First-principles data

formula & space group & measured & method & theoretical band-gap energy [eV] \\
\hline
LiVCl$_3$ & No. 182 & - & PBE+U & 3.25 \\
RbCdIn$_2$P$_3$ & No. 40 & - & r2SCAN meta-GGA & 0.48 \\
AuIn$_3$ & No. 221 & - & r2SCAN meta-GGA & 0.00 \\
K3Na3Lu8O15 & C2/m & - & r2SCANh & 5.32 \\
NaTaF$_6$ & No. 225 & - & PBE0 & 9.54 \\
NP-LaPdSn & - & - & DFT (PBE) & 0.00 \\
NaLiMg$_2$H$_6$ & No. 26 & - & HSE06 hybrid DFT & 5.00 \\
Ca2TiGeO6 & I4/m & - & HSE06 hybrid DFT & 4.67 \\
wurtzite CdS & - & band gap = 2.42 eV (wurtzite, at Γ) & HSE06 hybrid DFT & 2.23 \\
RbLiCrO$_4$ & No. 173 & - & r2SCAN+rVV10 & 3.26 \\
Mn$_2$TaAs$_2$F$_3$ & No. 38 & - & HSE06 hybrid DFT & 0.00 \\
MgRuSn$_4$ & No. 140 & - & DFT (PBE) & 0.00 \\
MgBe2Se3 & Cmc21 & - & HSE06 hybrid DFT & 3.97 \\
KMgH$_3$ & No. 221 & - & HSE06 hybrid DFT & 3.61 \\
SbO$_2$F & No. 36 & - & HSE06 hybrid DFT & 3.56 \\
Ba$_2$CoNbO$_6$ & No. 139 & - & r2SCAN+U & 1.51 \\
aurivilliusite (Hg$_2$OI) & - & - & HSE06 hybrid DFT & 1.60 \\
AgBiW2O8 & I-4 & - & r2SCAN meta-GGA & 2.76 \\
CuZn$_2$GaSe$_4$ & No. 31 & - & r2SCANh & 1.83 \\
Sb$_2$TeSe$_2$ & No. 160 & - & HSE06+D3 & 0.68 \\
NaScSe$_2$ & No. 11 & - & DD-r2SCANH with spin-orbit coupling & 2.40 \\
LuPS & No. 62 & - & HSE06 hybrid DFT & 0.00 \\
MnCrSi$_2$O$_6$ & No. 15 & - & r2SCAN+U+rVV10 & 1.96 \\
AgNi$_2$F$_6$ & No. 14 & - & r2SCAN+U & 0.57 \\